DFT results

Formula & Symmetry & System & Theory & Result & experiment \\
\hline
ZrHfN$_2$ & P4/mmm & substitutional Na impurity at the Hf site, substitution level 1/8 & DFT (PBE) & cell length a 3.230 Å; unit cell dimension c 4.570 Å; avg. dopant–NN distance (6 neighbors) 2.351 Å; volume change per atom 0.218 % & - \\
Cd$_2$STe & P$\bar{4}$m2 & substitutional P impurity at the Te site, substitution level 1/8 & DFT (PBE) & cell length a 4.371 Å; unit cell dimension c 6.265 Å; avg. dopant–NN distance (4 neighbors) 2.524 Å; volume change per atom -2.184 % & - \\
α-Si$_3$N$_4$ & - & substitutional C impurity at the N site (site 4 of 4), substitution level 1/16 & DFT (PBEsol) & cell length a 7.831 Å; unit cell dimension c 5.654 Å; avg. dopant–NN distance (3 neighbors) 1.816 Å; volume change per atom 0.986 % & - \\
Mg3ZnO4 & Pm-3m & Li substituting for Zn, 1 in 4 & DFT (r2SCAN) & cell length a 4.199 Å; avg. dopant–NN distance (6 neighbors) 2.137 Å; volume change per atom -1.394 % & - \\
NbTaTiC$_3$ & Cm & (10$\bar{1}$0) biaxial strain, ε$_∥$ = +0.75% & DFT (LDA) & cell length a 5.337 Å; b lattice parameter 3.119 Å; unit cell dimension c 7.608 Å & - \\
wurtzite AlP & P6$_3$mc & - & DFT (PBEsol) & cell length a 3.862 Å; unit cell dimension c 6.339 Å; calculated density 2.351 g/cm^3; mean nearest-neighbor separation 2.367 Å; minimum interatomic distance 2.367 Å & AlP (cubic, F-43m): density = 2.4 g/cm³ (300 K) \\
In$_2$PAs & R3m & substitutional Si impurity at the In site (next to 1 As and 3 P), substitution level 1/14 & DFT (PBE) & cell length a 4.270 Å; avg. dopant–NN distance (4 neighbors) 2.369 Å & - \\
tetragonal ZrO$_2$ & - & substitutional F impurity at the O site, substitution level 1/16 & DFT (LDA) & cell length a 3.576 Å; unit cell dimension c 5.073 Å; avg. dopant–NN distance (10 neighbors) 2.405 Å; volume change per atom 0.289 % & - \\
Sn$_2$GeSe$_6$ & C2/m & - & r²SCAN+D3(BJ) & cell length a 14.01 Å; b lattice parameter 3.752 Å; unit cell dimension c 9.003 Å; calculated density 5.727 g/cm^3; mean nearest-neighbor separation 2.631 Å; β (conventional cell) 106.2 degrees & - \\
GeS & - & ultrathin sheet & DFT (PBE) & cell length a 3.631 Å; b lattice parameter 4.537 Å; mean nearest-neighbor separation 2.424 Å; vertical height h between the lowest and highest atoms 2.572 Å; average distance between S and its 3 nearest neighbours 2.447 Å & - \\
W2MoSi6 & C222 & - & DFT (PBE) & cell length a 4.613 Å; b lattice parameter 7.998 Å; unit cell dimension c 6.632 Å & - \\
Ti$_2$ZrHfO$_8$ & P2 & - & DFT (PBE) & cell length a 5.511 Å; b lattice parameter 5.525 Å; unit cell dimension c 5.821 Å & - \\
Sn$_2$CdAu & P$\bar{3}$m1 & - & DFT (PBEsol) & cell length a 4.489 Å; unit cell dimension c 5.608 Å & - \\
Sn$_2$SbCl & R$\bar{3}$m & substitutional O impurity at the Cl site, substitution level 1/7 & DFT (PBE) & cell length a 4.460 Å; unit cell dimension c 21.49 Å; avg. dopant–NN distance (6 neighbors) 2.941 Å; volume change per atom 0.254 % & - \\
CsBaI3 & Pnma & - & DFT (r2SCAN) & cell length a 9.326 Å; b lattice parameter 5.334 Å; unit cell dimension c 20.42 Å; calculated density 4.256 g/cm^3; mean nearest-neighbor separation 3.540 Å; minimum interatomic distance 3.423 Å & CsBaI3 (phase not stated): density = 4.8 g/cm³ (single crystal, Eu-doped) \\
6R-TaS$_2$ & - & - & PBE+D3(BJ) & cell length a 3.316 Å; unit cell dimension c 34.89 Å; calculated density 7.348 g/cm^3; mean nearest-neighbor separation 2.465 Å; avg. interlayer spacing 5.815 Å & a = 3.335, c = 35.85 Å (6R); TaS2 (hexagonal): density = 6.86 g/cm³ (298 K) \\